Calculated properties

DFT (r2SCAN) gives intermetallic MgCo₄Zn₈ [I4/mmm, #139] an average Bader volume per Mg atom of 6.3 Å^3, an average Bader volume per Co atom of 13.4 Å^3 and an average Bader volume per Zn atom of 14.7 Å^3.
DFT (r2SCAN) predicts that intermetallic Ru₂MnAl [Fm3̄m, #225] has an average QTAIM charge of Ru of -1.35 e, an average QTAIM charge of Mn of 0.73 e and an average QTAIM charge of Al of 1.98 e.
DFT (r2SCAN) gives intermetallic MoRh₂Ir [Amm2, #38] a 400–700 nm absorption cross section per volume of a sphere in water in the small-particle limit of 5.4 μm²/μm³ and a 700–1350 nm absorption cross section per volume of a sphere in water in the small-particle limit of 2.7 μm²/μm³.
r²SCAN+rVV10 gives the rubidium gallium protactinium bromide RbGaPaBr₆ [P3̄1c, #163] a net spin moment of 0.11 μB/atom.